Calculated properties

crystal & symmetry & case & method & result \\
\hline
Fe$_3$W$_2$Si & P6$_3$/mmc & without spin polarization & r2SCAN & formation energy per atom 0.09 eV atom⁻¹ \\
Bi$_2$SnCrCs & Pm & - & r2SCAN & formation energy per atom -0.12 eV atom⁻¹ \\
HgIBr & P2$_1$3 & - & r2SCAN+D4 & average volume per atom 39.4 Å3/atom \\
SnMn$_4$As$_3$ & Pmmn & - & r2SCAN & average volume per atom 18.1 Å3/atom \\